monoclinic GePdPt2Si3Ti [No. 6] | DFT (PBEsol) (remark: doubtful: the cell and its end members may not have kept one structure) | energy of mixing ΔE_mix (reference states: TiPt3Si3Ge and TiPd3Si3Ge, both in space group Pm) -5.195 meV/atom